{"formula": "Ni2BH", "sg": "I4/mcm", "xc": "DFT-r2SCAN", "theoretical density [g cm⁻³]": 7.64, "E_coh per atom [eV/atom]": 4.56, "DOS at the Fermi level [per eV per atom]": 0.191}
{"formula": "rock-salt LaSb", "xc": "DFT-r2SCAN", "theoretical density [g cm⁻³]": 6.12, "E_coh per atom [eV/atom]": 4.77, "DOS at the Fermi level [per eV per atom]": 0.059, "experimental value": "cohesive energy = 913 kJ/mol (heats of formation)"}
{"formula": "Cs2S", "sg": "Fm-3m", "xc": "r²SCAN+rVV10", "theoretical density [g cm⁻³]": 3.76, "energy relative to competing phases [meV/atom]": 15, "E_coh per atom [eV/atom]": 2.81, "experimental value": "Cs2S (Pnma): density = 4.15 g/cm³ (pycnometric), cohesive energy = 188.6 kcal/mol, or 2.726 eV per atom (experimental atomization energy per formula unit)"}
{"formula": "VMoSi4", "sg": "P4/mmm", "xc": "DFT-r2SCAN", "theoretical density [g cm⁻³]": 5.53, "E_coh per atom [eV/atom]": 5.26, "DOS at the Fermi level [per eV per atom]": 0.274}
{"formula": "Li2NiAl3", "sg": "P3m1, #156", "xc": "DFT-PBE", "theoretical density [g cm⁻³]": 3.06, "energy relative to competing phases [meV/atom]": 115, "E_coh per atom [eV/atom]": 3.31, "DOS at the Fermi level [per eV per atom]": 0.23}
{"formula": "B2 RuGa", "sg": "Pm-3m, #221", "xc": "DFT-r2SCAN", "theoretical density [g cm⁻³]": 10.52, "energy relative to competing phases [meV/atom]": 5, "E_coh per atom [eV/atom]": 4.89, "DOS at the Fermi level [per eV per atom]": 0.88}
{"formula": "YbRu2P2", "sg": "I4/mmm, #139", "xc": "DFT-r2SCAN", "theoretical density [g cm⁻³]": 9.33, "energy relative to competing phases [meV/atom]": -132, "E_coh per atom [eV/atom]": 5.37, "DOS at the Fermi level [per eV per atom]": 0.45}
{"formula": "NdSb2", "sg": "Cmce, #64", "xc": "r²SCAN+rVV10", "theoretical density [g cm⁻³]": 7.34, "energy relative to competing phases [meV/atom]": 2, "DOS at the Fermi level [per eV per atom]": 0.25}
{"formula": "Sr3NiO4", "sg": "Immm, #71", "xc": "r²SCAN+U+rVV10", "theoretical density [g cm⁻³]": 5.44, "energy relative to competing phases [meV/atom]": 72}
{"formula": "LiGeCl3", "sg": "R3c, #161", "xc": "DFT-r2SCAN", "theoretical density [g cm⁻³]": 2.71, "energy relative to competing phases [meV/atom]": 72, "E_coh per atom [eV/atom]": 3.18}
{"formula": "HfZrSe3S3", "sg": "Pm, #6", "xc": "r²SCAN+rVV10", "theoretical density [g cm⁻³]": 5.69, "energy relative to competing phases [meV/atom]": 14, "E_coh per atom [eV/atom]": 5.08}
{"formula": "NbVO5", "sg": "Cmcm, #63", "xc": "DFT-r2SCAN", "theoretical density [g cm⁻³]": 3.17, "energy relative to competing phases [meV/atom]": -36, "E_coh per atom [eV/atom]": 6.33}